* orthorhombic Al$_{4}$IrNiPt$_{2}$ (space group Fmm2): r2SCAN meta-GGA cell volume per atom 13.6 A^3/atom
* Ga7AlN5As3 (space group P3m1), Pb substituting for Ga (next to 1 N), 1 in 14: SOGGA electronic density of states near the Fermi level (within about 0.4 eV) 0.097 states/eV per atom
* Zr3VTe8 (space group R-3m): r2SCAN meta-GGA (remark: doubtful: the cells may be in different spin or electronic states, so their differences needn't come from the stated change) magnetic moment 0.14 Bohr magnetons per atom
* orthorhombic Cu$_{2}$Rh$_{5}$ (space group Immm): DFT (PBEsol) ΔE$_{f}$ 0.06 eV atom⁻¹
* monoclinic Co$_{5}$Pt$_{2}$ (space group C2/m), (001) surface, 17.1 Å film: EAM (force field) surface formation energy 2.67 J/m2
* hexagonal Al$_{3}$Mg$_{3}$Zn (space group P6$_{3}$/m): DFT (PBEsol) (remark: doubtful) electronic density of states near the Fermi level (within about 0.4 eV) 0.370 states/eV per atom
* trigonal ordered Hf$_{0.75}$Ti$_{0.25}$Se$_{1.25}$Te$_{0.75}$ (space group P3m1): rVV10 electronic density of states near the Fermi level (within about 0.4 eV) 0.328 states/eV per atom, G$_{Hill}$ 20.67 GPa, E$_{Hill}$ 51.23 GPa, c$_{11}$ 90.16 GPa, c$_{12}$ 19.79 GPa, c$_{13}$ 12.74 GPa
* cubic O$_{6}$RuSr$_{2}$Ti (space group Fm$\bar{3}$m), aluminum on the ruthenium site (Al$_{\mathrm{Ru}}$), 1 in 4: r2SCAN meta-GGA degree of spin polarisation around E$_{F}$ -99.23 %, total spin moment per cell 7 μ_B, maximum local spin moment 1.389 μ_B
* SrAu5Ga (space group I-4m2): PET-OMat-S (machine-learned potential) (remark: without LO-TO splitting) ω$_{max}$(Γ) 160 1/cm
* rhombohedral I$_{6}$InNa$_{2}$Y (space group R3), mercury on the sodium site (Hg$_{\mathrm{Na}}$) (site 2 of 2), 1 in 6: HSE06 hybrid DFT cell parameter a 8.106 angstrom, c lattice constant 22.37 angstrom, mean dopant-site bond length (CN = 6) 3.364 angstrom, relative change in volume per atom 0.545 %
* monoclinic Ni$_{3}$Ru$_{4}$ (space group C2/m), (001) surface, 7.6 Å film: r2SCAN+rVV10 electronic density of states near the Fermi level (within about 0.2 eV) 1.317 states/eV per atom
* monoclinic AgAuPt$_{8}$ (space group P2/m): r2SCAN meta-GGA electronic density of states near the Fermi level (within about 0.4 eV) 1.168 states/eV per atom, G$_{Hill}$ 53.84 GPa, E$_{Hill}$ 150.1 GPa, mixing energy relative to Pt$_{4}$Ag and Pt$_{4}$Au in the R$\bar{3}$m structure -6.981 meV per atom, isotropic Poisson ratio (VRH) 0.394, longitudinal sound velocity v$_{l}$ (polycrystalline) 3.938 km/s
* hexagonal Ag$_{5}$Au (space group P$\bar{6}$2m), (10$\bar{1}$0) surface, 12.9 Å film: PET-OMat-S (machine-learned potential) surface formation energy 0.83 J/m2
* orthorhombic FeNi$_{5}$Pt$_{6}$ (space group Cmmm), neutral platinum vacancy (V$_{\mathrm{Pt}}$) (next to 2 Fe, 6 Ni and 4 Pt), 36-atom cell, from the pure elements: r2SCAN+rVV10 (remark: doubtful: it includes the strain energy of another functional's geometry) defect formation energy 2.01 eV
* rhombohedral Ir$_{3}$Ta (space group R$\bar{3}$m), (0001) surface, 4.5 Å film: HSE06 hybrid DFT (remark: doubtful: it includes the strain energy of another functional's geometry) surface formation energy 2.90 J/m2
* BiSnCsI6 (space group P-31c, No. 163): r2SCAN meta-GGA m$_{h}$* (harmonic average over directions) 5.797 m_e
* TiWMoAl (space group F-43m), (110) surface, 4.4 Å film: rev-vdW-DF2 (remark: doubtful: it includes the strain energy of another functional's geometry) surface formation energy 2.32 J/m2
* PtPd2Au (space group C2/m), Li substituting for Au, 1 in 9: HSE06 hybrid DFT substitution energy E$_{sub}$ -1.41 eV
* trigonal AlGa$_{2}$Ni$_{2}$ (space group P$\bar{3}$m1), (11$\bar{2}$0) surface, 8.0 Å film: DFT-LDA workfunction 4.95 eV
* RbK2I3 (space group Immm): DFT (PBEsol) ΔE$_{f}$ -1.63 eV atom⁻¹
* trigonal Co$_{7}$Rh$_{5}$ (space group P3m1), silver on the rhodium site (Ag$_{\mathrm{Rh}}$) (site 4 of 5), 6.67% Ag: HISS maximum local spin moment 2.316 μ_B
* triclinic Au$_{7}$Ga$_{4}$Y$_{3}$ (space group P$\bar{1}$), mercury on the gallium site (Hg$_{\mathrm{Ga}}$) (5-fold site), 1 in 8: r2SCAN+D3(BJ) electronic density of states near the Fermi level (within about 0.4 eV) 0.453 states/eV per atom
* MgTiIrPt (space group I-4m2), (100) surface, 10.3 Å film: HSE06 hybrid DFT workfunction 4.51 eV
* cubic AgBr$_{6}$Cs$_{2}$Lu (space group Fm$\bar{3}$m), neutral interstitial oxygen (O$_{\mathrm{i}}$), 30-atom cell, from the pure elements: HSE06 hybrid DFT (remark: doubtful: it includes the strain energy of another functional's geometry) defect formation energy 0.50 eV